Simulation summary

1. Li2HfVO4 [P4/mmm]: PBEsol magnetization M 0.23 Bohr magnetons per atom